(2×1)-reconstructed Si(100) surface with each dimer atom capped by a single H, band of the C-H stretch of CH bonded to two C and Ru (5 modes per cell) at the reacting site after the step Si-H* + RuCp2 → Si-Ru(C5H5)* + CpH, slab model with a cell area of 1.2 nm² by PBEsol (remark: not checked against measurements; the product may have lower forms) → infrared intensity (per cell, field normal to the surface) 0.5 km/mol
a-SiO$_{2}$ (4.1 OH/nm²), band of the scissor of SiH2 bonded to two O (one mode per cell) at the reacting site after the step O-H* + O-SiH3* → (O)2SiH2* + H2 (earlier: SiH3(NiPr2) binds at O-H and loses NiPr2 as HNiPr2), slab model with a cell area of 1.5 nm² by PBEsol (remark: not checked against measurements; one small patch, and a learned potential made the glass; the product may have lower forms; rough, from few k-points) → infrared intensity (per cell, summed over both in-plane directions) 26 km/mol